First-principles data

At the DFT (PBEsol) level, Fe4Pt3Ni9 in Cmmm shows a density of states within about 0.4 eV of the Fermi level of 0.920 states/eV per atom, a spin polarisation near the Fermi level of -57.79 % and a largest spin moment on one atom of 3.000 μB. At the HSE06 hybrid DFT level, a neutral fluorine vacancy defect (VF) in PbCo₂F₆ in P3̄1m (27-atom host supercell, chemical potentials taken from the elemental phases) (remark: doubtful: it includes the strain energy of another functional's geometry) shows a defect formation energy of 6.21 eV. According to r2SCAN meta-GGA, a nitrogen atom occupying a sulfur lattice site (NS) (3-fold site) in Ba₂LaCu₅S₆ in C2/m (substituted fraction x = 1/12) has a lattice constant a of 13.83 Å, a lattice constant b of 4.102 Å, a lattice constant c of 10.15 Å, a mean distance from the doped site to its 3 nearest neighbours of 1.977 Å and a change in volume per atom of -1.543 %. According to DFT (PBEsol), Ag₂Fe₂Rh₈Al₃Ga in I4/mmm has a net moment of 0.56 μB per atom. At the r2SCAN meta-GGA level, Nb₅VCoRh in Pmm2 shows a computed band gap of 0.00 eV. According to DFT-LDA, Sr₂Cu(101) surface in I4/mmm (slab thickness = 11.0 Å) (remark: doubtful: it includes the strain energy of another functional's geometry) has a surface energy of 0.49 J/m². At the DFT-LDA level, the (110) surface of Al2PSb in Pmc21 (10.6 Å film) shows an ionization potential of 5.41 eV. At the HSE06 hybrid DFT level, LaZn₂GaGe in Imm2 (remark: doubtful: it includes the strain energy of another functional's geometry) shows an energy of formation of -0.52 eV per atom. At the HISS+SOC level, a film with its surfaces parallel to the (101) planes of HfPt₂ (~13 Å slab cut parallel to the {301} planes of the tetragonal parent structure) shows a density of states within about 0.2 eV of the Fermi level of 0.319 states/eV per atom. According to r2SCAN meta-GGA, Rh₂₁Ni₂Pt in Immm has an energy of formation of 0.01 eV per atom. At the HSE06 hybrid DFT level, YScSe₂(112̄0) surface in R3m (slab thickness = 3.8 Å) (remark: doubtful: it includes the strain energy of another functional's geometry) shows a surface energy of 0.79 J/m². At the r²SCAN+D3(BJ)-ATM level, a tellurium atom occupying a selenium lattice site (TeSe) in 2H-NbSe₂ in P6₃/mmc (substituted fraction x = 1/16) (remark: doubtful: the cells may differ in a second way, such as a distortion that only some of them made, so their differences needn't come from the stated change) shows a substitution energy of 0.64 eV. At the r2SCAN meta-GGA level, a neutral germanium vacancy defect (VGe) (next to 4 Ni, 1 Pd and 4 Rh) in RhPdNi₂Ge₂ in P4mm (24-atom host supercell, chemical potentials taken from the elemental phases) shows a defect formation energy of 3.60 eV. According to r²SCAN+D4, a neutral lanthanum vacancy defect (VLa) (18-fold site) in La₃Ag₅Zn₆ in C2/m (28-atom host supercell, chemical potentials taken from the elemental phases) has a defect formation energy of 2.82 eV. At the optB88-vdW level, Rb₂LaOsO₆(110) surface in Fm3̄m (slab thickness = 12.1 Å) shows a density of states within about 0.2 eV of the Fermi level of 0.504 states/eV per atom. At the HSE06 hybrid DFT level, Mg₂BiN(112̄0) surface in R3̄m (slab thickness = 4.9 Å) shows a work function of 4.00 eV. According to r²SCAN+SOC, AgAl(110) surface in P4/mmm (slab thickness = 10.1 Å) has a work function of 4.38 eV. At the HSE06 hybrid DFT level, a zirconium atom occupying a scandium lattice site (ZrSc) in Sc₂Pt₅Ge in Pbam (substituted fraction x = 1/8) (remark: doubtful: the cells may differ in a second way, such as a distortion that only some of them made, so their differences needn't come from the stated change) shows a density of states within about 0.4 eV of the Fermi level of 0.436 states/eV per atom. According to HSE06 hybrid DFT, Ag(311) surface in Fm3̄m (slab thickness = 8.6 Å) has a work function of 4.07 eV. In experiments on Ag (Fm-3m), the work function is 4.3 eV (approximate). According to DFT (PBEsol), Pb₄SnSTe₄ in Cm has a bulk modulus of 47 GPa. According to r2SCAN meta-GGA, a neutral oxygen vacancy defect (VO) (5-fold site) in LaNiO₃ in Imma (40-site supercell) has a mean outward shift of the defect site's first shell of neighbours of 0.039 Å and a largest shift of a host atom of 0.154 Å. At the r2SCAN meta-GGA level, F substituting for N (site 1 of 3) in Ti4CrC2N3 in R3m (1 in 12) shows a substitution energy of -0.53 eV. At the HSE06 hybrid DFT level, the (101) surface of WMoPd4 in P4/mmm (10.6 Å film) shows a computed band gap of 0.00 eV. According to DFT (PBEsol), C substituting for N in BaZrN2 in I-42d (6.25% C) has a net spin moment of the cell of 0.991 μB and a largest spin moment on one atom of 0.380 μB.